Compound; Case; Theory; Remark; Binding energy E_b of the oxygen 1s level with respect to the vacuum level of the surface without adsorbates (calibrated to one measured line) [eV]; O 1s core-level shift with respect to the substrate line [eV]; Initial-state component of the O 1s binding energy shift with respect to the substrate line [eV]; Final-state contribution to the O 1s core-level shift relative to the substrate peak [eV]
amorphous HfO2 bearing 6.7 OH groups per square nanometer; "surface O atom (bonded to 3 Hf; 3.8 Å below the adsorbate-free surface's top heavy atom) beside reacted Al(NMe2)3 (turned into C6H19AlN3 (with H from the slab, on Hf and O)), adsorbed at a surface density of 0.84 × 10¹⁴ per cm²"; r²SCAN ΔSCF on r²SCAN+rVV10 geometries; "its lab check passed, but had no case like this; one small patch, and a learned potential made the glass; other products may be lower"; 534.34; -0.01; -0.07; 0.06
hydroxylated α-cristobalite SiO2(101) (single silanols, 4.9 OH/nm²); "O atom (in a molecule with no bond to the surface; bonded to C and Si; accepting an H bond from O; one of 3 alike) of intact adsorbed Si(nPr)(OMe)3, adsorbed at a surface density of 0.61 × 10¹⁴ per cm²"; r²SCAN ΔSCF on r²SCAN+rVV10 geometries; its lab check passed, but had no case like this; 538.55; 0.58; 0.68; -0.10